First-principles data

compound, symmetry, system, expt., functional, remark, result
Cu₂ZnGeO₄, C2/m, -, -, HSE, -, computed minimum direct band gap 2.37 eV; computed energy gap including spin-orbit interaction 1.99 eV
Pa₂Ni₉P, Pmmm, He interstitial (Heᵢ), -, r²SCAN, -, single-atom helium binding energy in the host -2.01 eV; V(host + one He atom) − V(host) 5.1 Å³; change in total magnetization of the cell upon insertion of one He atom 0.00 Bohr magnetons
Mg₈Nb₇O₂₄(PO₄), P1, -, -, r2SCANh, -, net magnetic moment μ 0.00 μB/atom
Nd₆Ge₂RuS₁₄, P3, -, -, HSE, 4f levels left out, computed band gap 2.12 eV
Pd₆InBi₁₁, C2, -, -, r²SCAN, -, net magnetic moment μ 0.00 μB/atom
Al2GeTe2, P21/m, neutral Te vacancy, -, r2SCAN+rVV10, -, total magnetic moment change ΔM upon vacancy formation 0.00 Bohr magnetons
MnIrTe₄, P3̄m1, -, -, "a learned potential, on slabs that it relaxed and DFT didn't", -, "weighted surface energy ⟨γ⟩ from the Wulff construction (slabs optimised with an ML potential, not with DFT) 0.56 J/m²; area fraction of the dominant facet family in the Wulff shape (MLIP-relaxed slabs, no DFT relaxation) 40 %; equilibrium morphology flatness from MLFF-optimised slabs without DFT re-optimisation 2.14; equilibrium morphology elongation (slabs optimised with an ML potential, not with DFT) 1; sphericity Ψ of the Wulff construction from slabs optimized with a machine-learned interatomic potential and not with DFT 0.84"
NiAl₂S₄, P3̄m1, -, -, HSE, -, computed band gap 2.34 eV
Pb₃Pt₂Sn₅O₂₀, Cmmm, -, -, "the study of doping limits (r2SCAN, against HSE06's band edges)", -, CBM energy minus n-type Fermi-level pinning energy -1.27 eV
Ag₂Al₆AsP₃S₄, Pm, carriers: holes, -, HSE, -, hole mass mh along the lowest-mass direction with the HSE06 hybrid functional 0.22 m_0; mh* in the heaviest direction (HSE06) 5.82 m_0; assured HSE06 hole DOS effective mass 0.96 m_0; valence-band Nv*K* at the HSE06 level 2.3; assured p-type complexity factor at the HSE06 level 2.3; HSE06 minimum direct VB1–VB2 splitting near the VBM 0.15 eV
CsZn4Al5Te12, P1, -, -, r2SCAN+rVV10, -, bulk modulus B0 32 GPa
Ba₄Ni₃O₁₀, Cmce, -, -, r²SCAN, -, net magnetic moment μ 0.00 μB/atom
CoAlO2(OH)2, Pm, -, -, r2SCAN+rVV10, -, net magnetic moment μ 0.00 μB/atom
AlB2-type tantalum diboride, P6/mmm, -, -, r²SCAN, -, net magnetic moment μ 0.00 μB/atom
Gd₃Si₆N₁₁, P4bm, -, -, r2SCAN+rVV10, -, V/N 11.9 Å^3/atom
RbMgBi, P4/nmm, -, -, r²SCAN, -, net magnetic moment μ 0.00 μB/atom
zinc tin diphosphide (ZnSnP₂), P4̄2c, "neutral Zn vacancy defect (Vac(Zn)), in the zinc-rich limit", -, r²SCAN, -, formation energy E_f 3.31 eV
Rh₃In₅GaTe, Fmm2, -, -, r²SCAN, -, E_f -0.44 eV per atom
GdAg₉Au₁₇, Cm, -, -, r²SCAN, -, bulk modulus B0 127 GPa
LiFeVO₄, Cmcm, -, -, r2SCAN+U, -, net magnetic moment μ 0.00 μB/atom
FeCo₂Zn, Fm3̄m, (110) surface, -, r²SCAN, -, γ_surf 2.12 J/m²
Ti₅GeC₂N₂, P6₃/mmc, -, -, r²SCAN, -, E_f -1.36 eV per atom
NaZn₃GaTeSe₄, P2₁2₁2₁, -, -, r2SCAN+rVV10, -, V/N 23.5 Å^3/atom
CsHf8Sb4Te8, P-6m2, -, -, r2SCAN+rVV10, -, V/N 34.8 Å^3/atom
MgCr2Pd5Pt4, P4/mmm, (001) surface, -, r²SCAN, "on the MgPd side of (001), C next to Pd, O to Mg and Pd", ΔE‡_diss from CO₂(g) (r²SCAN) 0.17 eV; CO₂ dissociation barrier relative to the adsorbed molecule at the r2SCAN level 0.98 eV; transition-state (TS) energy for CO₂ splitting at the r2SCAN level 0.17 eV; final-state energy for CO₂ dissociation onto adjacent sites (r2SCAN) -0.48 eV
magnesium selenide (MgSe), Cmc2₁, -, "MgSe (zincblende, F-43m): band gap 4.0 eV", HSE, -, computed minimum direct band gap 3.00 eV
Ag₁₅Al₁₆Se₂₄S₈Br, P1, -, -, r2SCANh, -, E_f -0.80 eV per atom
Sr₄Hf₃Si(BO₃)₈, P1̄, -, -, r2SCAN+rVV10, -, density 5.00 g/cm3; cohesive energy per atom 6.94 eV per atom
Na₃VSe₄, I4̄2m, -, -, r2SCAN+rVV10, -, E_f -1.00 eV per atom
Ti3Au2N2, R-3m, -, -, r²SCAN, -, E_f -1.27 eV per atom
K₂Li₄SrGe₈Si₁₆P₂₄, P4/m, -, -, r²SCAN, -, E_f -0.30 eV per atom
MgAl2SiP4, Pmn21, -, -, "derived from HSE06, and from the study of doping limits (r2SCAN, against HSE06's band edges)", -, energy difference between the n-type and p-type doping limits 1.12 eV